At the DFT-PBEsol level, the (1 0 0) face of orthorhombic PaVO5 in #57 shows an E_surf of 0.79 J/m^2.